Computed values

crystal  symmetry  functional  remark  formation energy per atom [eV per atom]
Ba5LiNb4O15  R-3m  SevenNet-0 (machine-learned potential)  -  -2.8
Cs2TaCl4I2  I4/mmm  HSE06  -  -1.5
Bi4GeSnTe8  P2/m  HSE06  doubtful: it includes the strain energy of another functional's geometry  -0.2
Ag4Ge2La3Sn2  C2/m  r²SCAN  -  -0.7